{"compound": "process GeH3(CF3)(g) + e⁻ → GeH2(CF3)(g) + H⁺(g) + 2e⁻", "method": "PBE0-D3(BJ)//ωB97X-D3(BJ)", "remark": "not checked against measurements", "thermochemical threshold energy at 0 K [eV]": 17.13}
{"compound": "SnCl4⁻ formation through loss of neutral NH3 in DEA to gaseous SnCl4(NH3)", "method": "PBE0-D3(BJ)//ωB97X-D3(BJ)", "remark": "not checked against measurements", "thermochemical threshold energy at 0 K [eV]": -1.87}
{"compound": "gaseous Ge(nacnac)2", "system": "nacnac: N,N'-dimethyl-2,4-pentanediiminato", "method": "PBE0-D3(BJ)", "remark": "a ground state's spin is unsure", "dipole moment [D]": 0.00, "HOMO energy [eV]": -3.11, "calculated HOMO-LUMO gap [eV]": 2.77, "zero-point energy [kJ/mol]": 1011.3, "standard entropy at 298 K [J/(mol K)]": 661, "harmonic wavenumber of the strongest infrared band [cm-1]": 3000}
{"compound": "gas-phase reaction Li(dmp) → Li + dmp", "system": "dmp: 3-dimethylaminopropyl", "method": "r²SCAN-D4//PBE0-D3(BJ)", "remark": "not checked against measurements", "bond dissociation enthalpy at 298 K [kJ/mol]": 213.2}
{"compound": "wurtzite Al0.67Sc0.33N co-doped with Zn (2.08% of cation sites) and Hf (2.08% of cation sites)", "system": "zero external stress, random alloy modelled by one Al30Sc16HfZnN48 SQS", "method": "LDA", "remark": "the same calculation in r2SCAN+rVV10 missed its lab check", "optical permittivity perpendicular to c": 5.46, "optical permittivity along c": 5.80}
{"compound": "coincidence interface of NiAl(110) with two sheets of graphene", "system": "9:20 coincidence cell, 30° rotation, graphene strained 0.8% and -1.2%", "method": "r²SCAN+rVV10", "remark": "an idealized interface", "shortest Al-C distance across the interface [Å]": 3.58, "shortest Ni-C distance across the interface [Å]": 3.73}
{"compound": "amorphous oxide with a metal composition of In:Ga:Zn = 10:1:1", "system": "O atom (bonded to 2 In and 1 Zn; to 3 In and 1 Zn without the defect; 2.68 Å from the defect) at interstitial H (charge -1; as a hydroxyl; nearest metals Zn at 2.5 Å, In at 2.6 Å, In at 2.6 Å, In at 3.0 Å and In at 3.3 Å)", "method": "LAK on r²SCAN geometries", "remark": "such values missed their lab check; a learned potential made the glass; it may ionize in a larger cell; metals trap two of the electrons, and in HSE06 such forms are almost never as stable as charge +1", "quadrupole coupling C_Q of ¹⁷O [MHz]": 2.86}
{"compound": "surface reaction RuO(C2H5)F3* + H* ⟶ RuOF3* + C2H6* on the Ru(0001) slab", "method": "rev-vdW-DF2", "remark": "this method missed its lab check; only an estimate, as no saddle converged", "activation barrier from the separately adsorbed reactants [eV]": 1.28}